Compound  Symmetry  Case  Method  VBM depth below vacuum [eV]
SrZrO2(11-20) slab  No. 160  7.3-Å-thick slab  WC  2.57
InAl4P5  R3m  (11-20) surface, 7.8 Å film  HSE03  6.00